First-principles data

According to HSE06 at r2SCAN's lattice, the Si-O pair (Si$_\text{Al}$–O$_\text{i}$) in alpha-Al$_{2}$O$_{3}$ (charge +1, C1 symmetry) has an average distance between the defect Si atom and 2 neighboring O atoms of 1.677 Å and an oxygen–oxygen bond distance in the defect centre of 1.382 Å.

According to RPBE at r2SCAN's lattice, F on O's site next to Si on La's site in hexagonal La2O3 in P-3m1 (charge 0, at a 4-fold site of O, C1 but nearly Cs symmetry) has an average distance between the defect Si atom and 2 neighboring O atoms of 1.747 Å and an average distance between the defect F atom and 3 neighboring La atoms of 2.488 Å.